Compound & Space group & System & Method & Remark & ¹⁷⁷Hf Fermi contact hyperfine interaction [MHz] & Dipolar ¹⁷⁷Hf hyperfine coupling constant T (A∥ = a$_{iso}$ + 2T) [MHz] \\
\hline
monoclinic hafnium oxide & P2$_{1}$/c, No. 14 & Be$_{Hf}$ center, charge -1, spin 1/2, about C1 symmetry, nucleus: Hf with 7 O at 2.02 to 2.34 Å, 2.11 Å from the atom with the most spin & PBEsol on HSE06 geometries & this charge is never the stable one; the isotropic part lacks core polarization & -23.3 & 1.96 \\